Cu2InAlSe4 in I-4 by rSCAN -> ΔE_f -0.66 eV/atom
ScPdNiIn in F-43m by DFT (r2SCAN) -> ΔE_f -0.65 eV/atom